crystal & symmetry & system & functional & remark & formation enthalpy [eV] \\
\hline
CaPt3B & Pm, #6 & neutral boron self-interstitial, 30-atom cell, from the pure elements & HSE06 & doubtful: it includes the strain energy of another functional's geometry & 0.38 \\
YPdZnGe2 & I-4m2, #119 & neutral zinc antisite on the palladium site, 25-atom cell, from the pure elements & PBEsol & - & 1.60 \\
YbCd2Sb2 & P-3m1 & neutral He interstitial, 30-atom cell, from the pure elements & HSE06 & doubtful: it includes the strain energy of another functional's geometry & 0.44 \\
CrHfCN & P3m1 & neutral Cr vacancy (site 3 of 3), 48-atom cell, from the pure elements & MS-PBEl & doubtful: it includes the strain energy of another functional's geometry & 3.99 \\
Co11Pd3Ni2 & Pm & neutral Co vacancy (site 11 of 11), 32-atom cell, from the pure elements & MACE-MPA-0 (machine-learned potential) & - & 1.46 \\
GeSi4C2 & Cm, #8 & neutral vacancy on the silicon sublattice (site 6 of 8), 42-atom cell, from the pure elements & HSE06 & doubtful: it includes the strain energy of another functional's geometry & -1.02 \\
Mo5RuIrAl & Pmm2 & neutral Mo-on-Ru antisite, 32-atom cell, from the pure elements & HSE06 & doubtful: it includes the strain energy of another functional's geometry & 0.09 \\
Ta6AlGe & Pm-3, #200 & neutral aluminum antisite on the germanium site, 32-atom cell, from the pure elements & PET-OMat-S (machine-learned potential) & - & 0.08 \\